Calculated properties

crystal	space group	case	theory	result
perovskite YScO$_3$	-	-3% uniaxial strain along [001]	DFT (r2SCAN)	longest Sc bond length in the first coordination shell 2.141 Å; average Poisson strain 0.952 %
ScFeC$_2$	Amm2, #38	-	DFT (PBEsol)	longest Sc bond length in the first coordination shell 2.814 Å
ScGeTe4	Cmc21	at 1.5 GPa	r2SCAN+rVV10	longest Sc bond length in the first coordination shell 3.076 Å; ΔV/V$_0$ -4.819 %
Sc3AsSeS	Imm2	-1% biaxial strain in the (001) plane	DFT (r2SCAN)	longest Sc bond length in the first coordination shell 2.791 Å; (001) out-of-plane strain 0.693 %
Sc$_2$Te$_3$	Fddd, #70	at 1.5 GPa	hybrid DFT (HSE06)	longest Sc bond length in the first coordination shell 2.919 Å; ΔV/V$_0$ -3.592 %
Sc$_4$Bi$_3$Se	Cmmm, #65	at 4.5 GPa	DFT (r2SCAN)	longest Sc bond length in the first coordination shell 2.965 Å; ΔV/V$_0$ -5.749 %
BaScAuTe$_3$	Cmcm, #63	-0.8% biaxial strain in the (001) plane	hybrid DFT (HSE06)	longest Sc bond length in the first coordination shell 3.030 Å; (001) out-of-plane strain 0.432 %
La$_2$Sc$_4$As$_2$S	Cm, #8	-2.4% biaxial strain in the (001) plane	DFT (r2SCAN)	longest Sc bond length in the first coordination shell 3.099 Å; (001) out-of-plane strain 2.250 %
LaScAl$_2$O$_6$	Imm2, #44	-	DFT (r2SCAN)	longest Sc bond length in the first coordination shell 2.182 Å
Ga$_2$ScAl$_3$N$_4$P$_2$	Cm, #8	+2% biaxial strain in the (001) plane	hybrid DFT (HSE06)	longest Sc bond length in the first coordination shell 2.128 Å; (001) out-of-plane strain -1.364 %
Sc$_2$Si$_4$O$_{11}$	P$\bar{1}$, #2	-1.6% uniaxial strain along [100]	r2SCAN+D3(BJ)	longest Sc bond length in the first coordination shell 2.083 Å; average Poisson strain 0.463 %
Sc$_2$ZrNiCu$_2$Al$_3$	Amm2, #38	+0.75% biaxial strain in the (100) plane	DFT (r2SCAN)	longest Sc bond length in the first coordination shell 3.031 Å; (100) out-of-plane strain -1.362 %
Ga$_2$Sc$_3$N$_5$	C2/m, #12	+2% biaxial strain in the (010) plane	DFT (r2SCAN)	longest Sc bond length in the first coordination shell 2.309 Å; (010) out-of-plane strain -1.483 %
Sc$_2$Cu$_2$Al$_2$InSn	Cmmm, #65	+0.75% biaxial strain in the (100) plane	DFT (r2SCAN)	longest Sc bond length in the first coordination shell 2.961 Å; (100) out-of-plane strain -0.572 %
ScSb3Se4TeS	Pm	at 1.5 GPa	HSE06+D3	longest Sc bond length in the first coordination shell 2.770 Å; ΔV/V$_0$ -5.505 %